Computed values

Formula  Case  Functional  Remark  Mean bond length of Cl bound to 1 cation (at the surface) [Å]  Mean Bader charge of Cl bound to 1 cation (at the surface) [e]  Mean bond length of Cl bound to 2 cations (at the surface) [Å]  Mean Bader charge of Cl bound to 2 cations (at the surface) [e]  Mean bond length of O bound to 3 cations (at the surface) [Å]  Mean Bader charge of O bound to 3 cations (at the surface) [e]
a free-standing (001) film of 6 cation layers cut from θ (C2/m) Al2O3  indexed on a 11.8 × 2.9 × 5.6 Å cell, 2×1 cell, with 1 × (O replaced by 2 Cl) on each face per 34 Å² cell  r2SCAN+rVV10  not checked against measurements  2.08  -0.80  2.44  -0.81  1.82  -1.66